Calculated properties

| Formula | Space group | Functional | Remark | Result |
|---|---|---|---|---|
| Hg$_3$ZnS$_2$Se$_2$ | Cmm2 | DFT-PBEsol | - | volume 25 Å^3/atom |
| Ru$_4$Rh$_2$NiAl$_7$ | C2/m | DFT-PBEsol | - | ΔE$_f$ -0.8 eV/atom |
| Cu$_2$Ag$_6$In | Immm | DFT (LDA) | doubtful: it includes the strain energy of another functional's geometry | ΔE$_f$ 0.1 eV/atom |
| Co$_5$CuAl$_4$ | P4/mmm | PET-OMat-S (machine-learned potential) | - | G$_{VRH}$ 99.01 GPa; Young's modulus E in the Hill approximation 249.7 GPa; single-crystal elastic constant C11 250.5 GPa; single-crystal elastic constant C12 137.7 GPa; single-crystal elastic constant C13 132.2 GPa; single-crystal elastic constant C33 260.4 GPa |